Calculations on a shorted metal-ferroelectric-metal structure of Pca2_1 Hf₀.₅Zr₀.₅O₂(001) with Ti(0001) as top and bottom electrodes (8 cation planes thick, ordered alloy, hcp Ti strained to fit the film, abrupt single-domain model, polarization counted from cubic fluorite, polarized from bottom to top, with one O moved from the film's outermost layer into the electrode at the top interface, one per 79 Å², neutral cell) with RPBE on r²SCAN+rVV10 geometries (remark: the same calculation in r2SCAN+rVV10 missed its lab check; the film became distorted at an interface) yield a total-energy change for uptake of that oxygen atom by the electrode of -0.40 eV.